Computed values

reaction Ru(Me-amd)2(CO)2* → Ru(Me-amd)2(CO)* + CO* on Al-terminated RuAl(100) precovered with 1.9 Me-amd per nm², 1.61 nm² cell, Me-amd: N,N'-dimethylacetamidinate by optB88-vdW//rev-vdW-DF2 (remark: the same calculation in rev-vdW-DF2 missed its lab check on clean surfaces' barriers; DFT didn't follow the whole path) → ETS − EIS, with the adsorbed reactant as initial state 0.91 eV, ΔEa,app (covered − clean), with gas-phase reference states -0.03 eV
amorphous oxide of Ga and Zn in the atomic ratio 1:5, O atom (bonded to 1 Ga and 2 Zn; 3.65 Å from the defect) at an O vacancy holding two H (charge +2; as one H on metal and a hydroxyl; the missing O was bonded to 2 Ga and 1 Zn; nearest metals Ga at 1.7 Å, Zn at 2.0 Å, Ga at 2.9 Å, Zn at 3.0 Å and Ga at 3.3 Å) by r2SCAN (remark: not checked against measurements; a learned potential made the glass; without the cell's charged background, about 0.2 eV higher per unit of positive charge; with the core hole its sign may differ) → initial-state O 1s core-level binding energy shift relative to the O average in the defect-free film -0.30 eV, initial-state O 1s core-level shift (CLS) from the same atom's binding energy in the pristine structure 0.21 eV
L1₂ Al3Sc Σ3 (112)[1-10] symmetric tilt grain boundary with W replacing Sc, 0.61 solute atoms/nm² by PBEsol (remark: not checked against measurements) → most-stable-site segregation energy, bulk Al3Sc same-site reference, negative when bound -1.17 eV
cubic Mo (Im-3m, no. 229), Be at a substitutional site (Be_Mo) by RPBE on r2SCAN geometries (remark: not checked against measurements) → heat of solution of Be from bulk beryllium 0.57 eV
Co/Si-terminated CoSi2(110) with one Si atom 3.8 Å below the surface replaced by Ni by rev-vdW-DF2 → Δz of Ni from the topmost clean-surface atoms (positive outward) -3.81 Å, Ni off-centering distance 0.01 Å, closest nickel–cobalt contact distance 2.31 Å, closest nickel–silicon contact distance 2.63 Å, Ni Bader charge -0.02 e, maximal displacement magnitude among host atoms 0.04 Å
tetragonal HfO2 (P42/nmc, no. 137), (100) cleavage, tetragonal structure, cleavage between layers 1.79 Å apart, with Hf and O in the outermost layer of each surface by PBEsol on rescaled r2SCAN geometries (remark: not checked against measurements; may depend on the slab's thickness) → relaxed W_sep (1×1 cell, total for the two surfaces) 2.78 J/m2
Ir(cyclo[CH2CHCHCHCHCH])(EtCp)* → Ir(EtCp)* + cyclo[CH2CHCHCHCHCH]* on Ir(111) by harmonic transition-state theory on rev-vdW-DF2 (remark: this method missed its lab check on barriers; an adsorbate's ring lies on the surface, and has nearly left its metal) → log10(kf/s⁻¹) at 200 °C 6.9, log10(kf/s⁻¹) at 300 °C 7.9, log10(kf/s⁻¹) at 400 °C 8.7
the reaction CoCl2* → CoCl* + Cl* on Al/Co-terminated CoAl(110) precovered with 17.6 Co per nm², 0.91 nm² cell by harmonic transition-state theory on r2SCAN+rVV10//rev-vdW-DF2 (remark: the same calculation in rev-vdW-DF2 missed its lab check on clean surfaces' barriers; the energy of spin polarization is rev-vdW-DF2's; an adsorbed state may be short-lived; the barrier may be too high, as the path starts above the reactants' lowest state; the slab's lower magnetic state isn't used; may be off by tenths of an eV, from the treatment of spin) → common logarithm of the rate constant of the back reaction in s⁻¹ per site, at 300 °C and unit coverages 7.9
wurtzite GaN, Mn–As complex (Mn_Ga–As_N), charge 0, spin 2, about C3v symmetry, nucleus: Ga with 4 N at 1.92 to 1.96 Å, 3.26 Å from the atom with the most spin, mean of 6 alike by HSE06 (remark: the isotropic part lacks core polarization) → gallium-69 hyperfine parameter along the principal axis of weakest coupling 15.3 MHz, ⁶⁹Ga principal hyperfine coupling constant (second largest in magnitude) 16.0 MHz, ⁶⁹Ga A-tensor eigenvalue of largest magnitude 18.8 MHz
ionization of [Y(H3SiO4)(H2O)7]²⁺ in water to H⁺ and the conjugate base [Y(H3SiO4)(OH)(H2O)6]⁺, ligand, in any protonation state: silicate by r2SCAN-D4/SMD//B3LYP-D4 with no outer waters and a literature proton hydration energy (remark: the same calculation in ωB97M-V/SMD missed its lab check; the method's mean absolute error on like measurements is 4.0 log units) → acid ionization constant (pK_a) at 25 °C 7.5
clean Rh(111) surface, band of the skeletal bend at B bonded to two F and two Rh (mixed with the antisymmetric Rh-B stretch of B bonded to two F and two Rh; the lower in wavenumber of 2 such; one mode per cell) at the reacting site before the step F* + BF2* → BF3 (earlier: BF3 dissociates at its bond to F), slab model with a cell area of 1.0 nm² by r2SCAN+rVV10 (remark: not checked against measurements) → IR band intensity per simulation cell (electric field along the surface normal) 0.6 km/mol
Al-terminated NiAl(100) slab with Sn substituted at one Al site 2.9 Å below the surface by rev-vdW-DF2 (remark: this method missed its lab check on pure metals; the clean slab may be magnetic) → energy to substitute tin for aluminum, with solid α-tin and solid aluminum as reservoirs 1.59 eV